DFT results

* clean (001) surface of InAs in the β2(2×4) structure, reaction In(CH3)3(g) → In(CH3)2* + CH3* (dissociative adsorption) at the two atoms of one dimer (bare As and bare As), top-dimer site, 2.96 nm² simulation cell: r2SCAN+rVV10 (remark: this method missed its lab check on barriers; a barrierless path may exist) forward reaction barrier from the adsorbed state 1.06 eV, transition-state energy relative to the separated reactants 0.29 eV, activation energy for the back reaction 1.93 eV, energetic span δE, max(Ej − Ei) with state j after state i 1.06 eV
* GaAs(100)-(2×2), ending in As dimers with one H each, etch step *AsH + HI(g) → I (on 2 Ga) + *AsH-H (HI splitting its H-I bond), 1.28 nm² cell: RPBE//r2SCAN+rVV10 (remark: not checked against measurements) intrinsic barrier from the adsorbed state 0.62 eV, transition-state energy relative to the separated reactants 0.75 eV, energy barrier for the back reaction 1.24 eV, highest overall barrier between any state and a later state on the energy profile 0.75 eV
* otherwise bare InN(11-20), reaction NH3(g) + Cl* → NH2* + HCl(g) (exchange with a surface group; the molecule's H atom bonds to the surface group's Cl atom, and the rest of the molecule stays on the surface) at a surface In atom, neighbouring N site occupied by H, cell area 1.40 nm²: RPBE//r2SCAN+rVV10 (remark: not checked against measurements; no saddle was found; the reference surface relaxed to a lower form; the surface rearranged as it relaxed) forward reaction barrier from the adsorbed state 2.42 eV
* amorphous SiO2 with 1.4 free OH per nm², ligand transfer O* + COF2 → O-COF* + F*, which hands F to a top Si atom (originally bonded to 4 O), 1.45 nm² cell: HSE06-D3(BJ)//r2SCAN+rVV10 (remark: not checked against measurements; one patch of a glass that a learned potential made; the site is in a strained three-membered ring; the surface is metastable, as it has a lower form) intrinsic barrier from the adsorbed state 1.39 eV, transition-state energy relative to the separated reactants 1.05 eV, energy barrier for the back reaction 3.29 eV, highest overall barrier between any state and a later state on the energy profile 1.39 eV
* H-Si(100) surface (2×1, 1 H on each dimer atom), etch step (*Si)2(*SiH)SiF + HF(g) + H2O(g) → (*Si)2SiF2 + *SiH2 + H2O(g) (HF breaking the Si-Si dimer bond, with H2O as the proton's relay; doped with P; P in place of a subsurface Si, two bonds from the site), simulation box with 1.18 nm² in-plane area: HSE06-D3(BJ)//r2SCAN+rVV10 (remark: r2SCAN+rVV10 missed its lab check on barriers; a higher saddle may lie on the way; a state is metallic, and so sensitive to the k-mesh; for very heavy doping, and the dopant's effect is uncertain by about 0.1 eV; its electronic state is in doubt; the saddle covers only part of the step) ΔE‡ relative to the adsorbed reactants 1.21 eV
* silicon (amorphous, hydrogenated, 10 at.% H, cell formula H12Si108), reaction Si-Si + H2S → Si-SH + H-Si of one molecule with one Si-Si bond, at the bond with the lowest-energy activated complex found: rev-vdW-DF2 on r2SCAN+rVV10 geometries (remark: barely checked against measurements; a learned potential made the glass; probably about 0.2 eV too low, to judge by coupled cluster on molecules) activation energy relative to the molecule's lowest-energy state next to the bond 0.65 eV
* a-GeS2, reaction Ge-S + HBr → Ge-Br + H-S of one molecule with one Ge-S bond, attack on the Ge of an GeS2 unit at one 2.35 Å bond chosen for a low saddle point, leaving S shared by 2 Ge with a bridging angle of 83°: r2SCAN on r2SCAN+rVV10 geometries (remark: barely checked against measurements; a learned potential made the glass; probably about 0.2 eV too low, to judge by coupled cluster on molecules; next to no barrier is left with zero-point energy) activation energy relative to the molecule's lowest-energy state next to the bond 0.03 eV
* otherwise clean Ge(001)-2×1 with an in-plane strain of −3.0%, reaction PH2* → PH* + H* (decomposition of an adsorbed fragment; the group's H moves to a surface Ge atom that is two bonds from its site, and its P atom bonds to a surface Ge atom that is two bonds from its site) at the two atoms of one dimer (Ge-PH2 and Ge-H), slab model with a 2.41 nm² lateral cell: rev-vdW-DF2//r2SCAN+rVV10 (remark: r2SCAN+rVV10 missed its lab check on barriers; may be too high, as neighbouring dimers tilt alike at a saddle) forward reaction barrier, Ea,fwd 1.16 eV, activation energy for the back reaction 0.71 eV
* otherwise bare GaAs(110), reaction CH3* + H* → CH4(g) (recombinative desorption) at two bonded surface atoms (In-CH3 and As-H), slab model with a 1.35 nm² lateral cell: rev-vdW-DF2//r2SCAN+rVV10 (remark: r2SCAN+rVV10 missed its lab check on barriers; a higher saddle may lie on the way) forward reaction barrier, Ea,fwd 1.48 eV, activation energy of the reverse reaction starting from the adsorbed products 2.12 eV
* amorphous Si3N4 with 4.3 NH2 and 4.3 NH per nm², etch step (*N)SiF3 + HF(g) + HF(g) → *NH + HF(g) + SiF4(g) (HF breaking the last Si-N back bond, with a second HF as the proton's relay; once the site has reacted with 2 HF), at the Si that starts bonded to F at 1.57, F at 1.58, F at 1.59 and N at 1.68 Å, whose 1.68 Å bond breaks, 1.16 nm² cell: r2SCAN+rVV10 (remark: this method missed its lab check on barriers; a barrierless path may exist; a higher saddle may lie on the way; a proton is already shared or passed in the adsorbed state; its edge-sharing tetrahedra may be unusually reactive; one patch of a glass that a learned potential made; one site of one small amorphous model; the reference surface relaxed to a lower form; the saddle covers only a later part of the step; the surface is metastable, as it has a lower form) ΔE‡ relative to the adsorbed reactants 1.05 eV
* hydroxylated monoclinic HfO2(-111), with 2.3 terminal OH and 2.3 bridging OH per nm², reaction O-SiH(NMe2)2* + H2O → O-SiH(NMe2)(OH)* + HNMe2 (co-reactant's ligand exchange; following O-H* + SiH(NMe2)3 → O-SiH(NMe2)2* + HNMe2; the grafted Si is bonded to one O of the surface), simulation box cross-sectional area: 1.31 nm2: RPBE//r2SCAN+rVV10 (remark: r2SCAN+rVV10 missed its lab check on barriers; a higher saddle may lie on the way; the barrier may be largely the molecule's release from another site) barrier height ΔE‡ referenced to the adsorbed reactant state 1.40 eV, transition-state energy relative to the separated reactants 0.72 eV
* fluorinated bixbyite In2O3(111), F areal density 3.4 × 10¹⁴ cm⁻², ligand transfer F* + Al(CH3)3 → CH3* + AlF(CH3)2, which hands CH3 to a top In atom (originally bonded to 3 O and 3 F), periodic surface cell, 1.78 nm² in area: RPBE//r2SCAN+rVV10 (remark: r2SCAN+rVV10 missed its lab check on barriers; a higher saddle may lie on the way; the reagent may bind far more strongly at the surface's O) intrinsic barrier from the adsorbed state 0.82 eV, highest overall barrier between any state and a later state, with the desorption step counted 1.17 eV